formula, symmetry, method, result
CaY2ZrO6, R3, r²SCAN, me* (DOS) 2.2 m0; Nc at 300 K 8.2e+19 per cm³; energy difference between the first and second conduction bands 0.03 eV; effective mass (holes) 6.8 m0; mh* (DOS) 16 m0; effective density of states in the valence band at 300 K 1.6e+21 per cm³
Zr5PtGa2, I4/mcm, r²SCAN, magnetic moment per atom 0.0 μB/atom
RbTc3Br10, C2/m, r2SCAN+rVV10, electric field gradient Vzz at Rb 3.33 ×10²¹ V/m²; Rb quadrupolar asymmetry parameter ηQ 0.23; size of the Rb NMR quadrupolar coupling CQ 10.7 MHz; highest nuclear quadrupole resonance frequency of rubidium 5.42 MHz
Cr5Te4Se4, C2/m, r²SCAN, bulk resistivity times mean free path along the axis where the product is largest 48.2 ×10⁻¹⁶ Ω m²; charge-current spin polarization Pj 41 %